First-principles data

compound  system  functional  remark  result
I in place of one Si atom 3.0 Å below the Si-terminated NiSi2(111) surface  -  BEEF-vdW on rescaled rev-vdW-DF2 geometries  the same calculation in rev-vdW-DF2 missed its lab check on pure metals; a whole plane shifted sideways, so it may depend on the slab's size  substitution energy (I taken from gaseous HI minus ½ H2, Si returned to solid Si) 3.92 eV; segregation energy (from the like site 4.6 Å deep, negative if this site is favored) -0.12 eV
neutral Br atom interacting with a second neutral Br atom in vacuum  lowest electronic state found, relative to the separated-atom limit  scalar-relativistic PBE0  not checked against measurements  interaction energy (1.3 Å apart) 43.36 eV; interaction energy (1.4 Å apart) 27.35 eV; interaction energy (1.5 Å apart) 16.62 eV; interaction energy (1.6 Å apart) 9.483 eV; interaction energy (1.8 Å apart) 1.765 eV; interaction energy (2 Å apart) -1.286 eV